DFT results

Q: What does MACE-MPA-0 (machine-learned potential) give for Sc3VN4 (P2/c, no. 13)?
A: The G_H is 145.9 GPa, the Young's modulus (Voigt–Reuss–Hill average) is 358.4 GPa, the Hill-averaged Poisson ratio is 0.228, the aggregate compressional wave velocity V_P is 9.363 km/s, the shear sound speed (polycrystalline) is 5.556 km/s and the elastic-constant Debye temperature T_D is 833.3 K.

Q: What does r2SCAN-L give for NbAu6Ag (C2/m, no. 12) (uniaxial [001] strain of -3.6%)?
A: The D(E) averaged from about 0.2 eV below to about 0.2 eV above E_F is 0.473 states/eV per atom.

Q: What does r²SCAN give for VCo6Ge (P4/mmm, no. 123) ((001) biaxial strain, ε = -1%) (remark: doubtful)?
A: The magnetic moment is 0.83 Bohr magnetons per atom.

Task: estimate the MACE-MPA-0 (machine-learned potential) result for Cu2ZnGeS4 (Ama2, no. 40).
Answer: formation energy per atom -0.37 eV atom⁻¹